[DFT (r2SCAN)] tetragonal Pd2NpAs2 (#139): site magnetic moment (max.) = 3.88 Bohr magnetons, magnetization = 0.00 T, absolute DOS spin polarization at E_F = 0.0 %, E(lowest non-FM order) − E(FM) = -16 meV per magnetic atom
[r2SCAN+rVV10] Hf4RuHg (P4/mmm): magnetic moment = 0.0 μB/atom
[optB86b-vdW] hexagonal CsAs4O6Br (#191): V/N = 19 Å³ per atom
[DFT (PBE)] AlB2-type Ga2Ba: crystal density = 5.20 g/cm³, formation energy with respect to competing phases = -34 meV per atom, cohesive energy = 2.86 eV per atom, density of states at the Fermi energy = 0.70 per eV per atom
[HSE with exchange set by host (25% Si, 33% Ge)] Si with 5% Ge, doped with 10^19.23 cm⁻³ B, grown at 900 °C: log₁₀(p/cm⁻³) = 19.23, thermodynamic supersaturation = 0.104 eV
[VASP (PBEsol with hybrid band edges)] CuGaSe2 doped to 10^16 cm⁻³ with beryllium and prepared at a growth temperature of 950 °C, a copper share of 0.83 and an anion share of 1: log₁₀(p/cm⁻³) = 18.51, log₁₀ of the charge carried by compensating defects in e per cm³ = 20.69, thermodynamic supersaturation = -1.25 eV
[DFT (r2SCAN)] YZrNi2 (P21/m): magnetic moment = 0.0 μB/atom
[r2SCAN+rVV10] tetragonal gold(I) iodide (#138): theoretical E_g (freestanding monolayer) = 2.00 eV
[r2SCAN+rVV10] fcc ruthenium monohydride(311) surface: γ_surf = 2.2 J/m2
[r2SCAN+rVV10] BaYSb (I4/mmm): V/N = 36 Å³ per atom
[DFT (r2SCAN)] LiSrPd (P63/mmc), (11-20) surface: work function φ = 2.5 eV
[r2SCAN+rVV10] cubic Pt3LaB (#221): magnetic moment = 0.0 μB/atom
[VASP (PBEsol)] Zn-doped GaAs (10^18.96 cm⁻³) grown at 750 °C with an anion share of 0.45: log₁₀(p/cm⁻³) = 18.96, acceptor binding energy = 0.0212 eV, log₁₀ of the charge carried by compensating defects in e per cm³ = 12.99, thermodynamic supersaturation = -0.695 eV
[hybrid DFT (HSE06)] monoclinic Cr2BiLiO8 (#5): theoretical VBM–CBM gap = 3.0 eV
[our DFT code (PBEsol)] Si: silicon with 1 C, 1 O, 1 Si and 1 H added, structure 08048a: E_rel (start = 0) = -0.07 eV
[effective-mass theory with HSE06 parameters and dopant level] Si with 1×10¹⁷ cm⁻³ Al at +0.6% strain (remark: the next with an even envelope): ΔE to the next level = 30.8 meV